Crystal	Symmetry	Case	Method	Remark	Result
BaBiS₂F	P4/nmm, #129	-	PBEsol	-	lowest zone-centre optic mode frequency (negative when imaginary) -96.78 cm⁻¹
In₅Al₂As₆Sb	Cm, #8	neutral As_Al center (next to 4 As), 28-atom host supercell, chemical potentials taken from the elemental phases	r2SCAN	-	formation enthalpy 2.43 eV
La₄Ag₃Cu	P4/mmm, #123	(110) facet, 10.5 Å thick film	HSE06	doubtful: it includes the strain energy of another functional's geometry	E_surf 0.77 J/m²
Ba₂CN₂BrCl	P1, #1	-	r2SCAN	-	cell volume per atom 25.9 Å^3/atom